Simulation summary

With evGW@r2SCAN, we obtain for stannite Cu2CdSiTe4 a calculated lowest direct band-gap energy E_dir of 1.038 eV. In experiments on unstrained TiO2 (anatase, I41/amd), the smallest direct gap is 3.5 eV. Calculations on titanium(IV) oxide (TiO2) (Pmn21) (using the HfO2 cell parameters) with DFT-HSE06 yield a calculated lowest direct band-gap energy E_dir of 3.546 eV.